Computed values

Task: estimate the CCSD(T)//ωB97X-D3(BJ) result for the GeF₃ + I⁺ + 2e⁻ channel in the electron ionization of gas-phase GeF₃I (remark: not checked against measurements).
Answer: thermodynamic threshold energy at 0 K 13.04 eV